## vanadium dioxide(M), without spin polarization
r²SCAN results
volumetric mass density: 4.74 g/cc
cohesive energy: 6.02 eV per atom
expt.: VO2 (P21/c): density 4.654 g/cm³, cohesive energy 5.96 eV per atom (heats of formation)